DFT results

Task: estimate the HSE06 ΔSCF on r²SCAN+rVV10 geometries result for a C atom (in a molecule with no bond to the surface; bonded to H and 2 C; one of 2 alike) of intact adsorbed Ni(acac)2 on α-cristobalite SiO2(101) with 4.9 single silanols per nm² (coverage 0.61 per nm²) (remark: not checked against measurements).
Answer: core-level C 1s binding-energy shift (relative to C bonded to H and 2 C in gaseous Ni(acac)2) 0.49 eV

Q: What does RPBE ΔSCF on r²SCAN+rVV10 geometries give for a C atom (in C8H10O2Ru; bonded to O and Ru, and to 3 W of the surface; one of 2 alike) of the adsorbed product of the step Ru(dmbd)(CO)3 → Ru(dmbd)(CO)2* + CO* (dmbd = 2,3-dimethylbutadiene) on adsorbate-free W(110) (coverage 0.88 per nm²) (remark: not checked against measurements; the product may have lower forms)?
A: The core-level C 1s binding-energy shift (relative to C bonded to O and Ru in gaseous Ru(dmbd)(CO)3, after adding the adsorbate-free surface's work function) is -3.58 eV.

Task: estimate the PBEsol ΔSCF on r²SCAN+rVV10 geometries result for a C atom (in C4H11N2Zr; bonded to 2 H, N and Zr, and to Zr of the surface) of the adsorbed product of the step O-Zr(NMe2)3* → O-Zr(NMe2)(NMeCH2)* + HNMe2 (earlier: Zr(NMe2)4 binds at O-H and loses NMe2 as HNMe2) on monoclinic ZrO2(-111) hydroxylated to 4.5 bridged OH groups/nm² (coverage 0.75 per nm²) (remark: not checked against measurements; the product may have lower forms).
Answer: core-level C 1s binding-energy shift (relative to C bonded to 3 H and N in gaseous Zr(NMe2)4, a mean over 8 such atoms) -2.21 eV

Q: What does PBEsol ΔSCF on r²SCAN+rVV10 geometries give for a C atom (in C2H6In; bonded to 3 H and In; one of 2 alike) of the adsorbed product of the step O-H* + InMe3 → O-InMe2* + CH4 on OH/H2O-terminated GaN(0001) (3:1, one adsorbate on each top Ga atom) (coverage 0.95 per nm²) (remark: not checked against measurements; the slab has an unscreened polarization field; the surface is metastable, as it has a lower form; the product may have lower forms)?
A: The core-level C 1s binding-energy shift (relative to C bonded to 3 H and In in gaseous InMe3) is -0.81 eV.